DFT results

Formula  Space group  Case  Functional  Remark  Shortest Ir–Ir distance [angstrom]  d_min(Ir–Al) [angstrom]  Shortest Al–Al distance [angstrom]
Al₃Ir  No. 194  antisite mixing between the sublattices, long-range order parameter 0.00, where 1 is ordered and 0 random  PBEsol  the perfect host distorts too; the lattice partly rebuilt itself on relaxing; a cell changed shape, which a film might not allow; not fully relaxed  2.67  2.36  2.50